DFT results

Crystal, Space group, Case, Functional, Remark, Result
orthorhombic Li2BaSi, "Pmmn, no. 59", "geometry optimized at the r²SCAN level, axis convention a < c < b", r²SCAN+SOC + Boltzmann transport with a constant relaxation time, "the same calculation in r2SCAN missed its lab check on Hall coefficients for a constant mean free path; its Fermi surface is small, so slight doping could change this greatly; the mean Hall coefficient's sign depends on the scattering that is assumed; so anisotropic that a polycrystal's value can lie far from the mean", "295 K ordinary Hall coeff. (low field, B along a, − for electrons, + for holes) -116 ×10⁻¹⁰ m³/C; ordinary Hall coefficient for B ∥ b and ωcτ ≪ 1 at 295 K (RH < 0 for electrons) -127 ×10⁻¹⁰ m³/C; low-field ordinary Hall coefficient RH at 295 K for B ∥ c 246 ×10⁻¹⁰ m³/C; orientationally averaged weak-field ordinary Hall coefficient at 295 K 1.30 ×10⁻¹⁰ m³/C"
bare Si(100) in the p(2×2) buckled-dimer reconstruction, -, "W atom (in Cl2OW; bonded to O and 2 Cl, and to Si of the surface) of reacted WOCl4 (split into Cl2OW (on Si) and 2 × Cl (on Si)), surface concentration Γ = 0.85 nm⁻²", PBEsol ΔSCF on r²SCAN+rVV10 geometries, "not checked against measurements; other products may be lower; less sure, as electrons probably drifted into a level that the hole pulls down; less sure for a transition metal in a compound", ΔBE(W 4f7/2) vs. W bonded to O and 4 Cl in WOCl4(g) -4.77 eV
baddeleyite (ZrO2), -, Cl_i, DD-RSH-CAM, a lower state may be missing; this method missed its lab check, (+3/+1) charge transition level above the VBM 1.95 eV; (+3/+1) charge transition level below the CBM 4.34 eV
amorphous Ga-Zn oxide (Ga:Zn = 1:1), -, "Zn atom (bonded to 4 O at 1.84 to 2.18 Å), defect-free, quenched sample 1", r²SCAN with semicore states, such values missed their lab check; a learned potential made the glass, QCC C_Q for Zn-67 30.8 MHz
amorphous sp² network of BN, -, "one HCl molecule, most favorable site in one cell, center to nearest glass atom 2.8 Å before insertion, shortest contact after insertion 2.34 Å for H–N", PBE0-D3(BJ) on r²SCAN+rVV10 geometries, "not checked against measurements; the glass is a bond-switching model; for the intact gas, which may also react with the glass", "dissolution energy (referenced to the free gas, negative if favorable) -0.17 eV"
"AlN (wurtzite), In content 33.3% of cation sites", -, "(0001) epitaxial film, -2% biaxial strain, alloy modeled by one Al32In16N48 SQS", r²SCAN+rVV10, this method missed its lab check, thickness coupling coefficient kt² 2.9 %
B4 ZnO with 6.25 uncompensated O vacancies per 100 O sites, -, "no external stress, supercell composition Zn48O45, one polar domain", r²SCAN+rVV10, not checked against measurements, stiffness matrix element C11 199 GPa; stiffness matrix element C12 117 GPa; stiffness matrix element C13 100 GPa; stiffness matrix element C33 203 GPa; stiffness matrix element C44 39 GPa
"AlN (wurtzite), Gd content 8.33% of cation sites", -, "(0001) epitaxial film, +2% biaxial strain, alloy modeled by one Al44Gd4N48 SQS", DFT (PBEsol), the same calculation in r2SCAN+rVV10 missed its lab check, ion-clamped dielectric constant perpendicular to c 4.97; optical dielectric constant along the c-axis 5.15